Simulation summary

monoclinic KCaMnCl₅ (space group #15); r2SCAN+U+rVV10; hole effective mass m_h* at 8° from [100]: 1.9 m_0; m*_h,b: 3.9 m_0; hole effective mass m_h* at 8° from the (001) normal: 4.4 m_0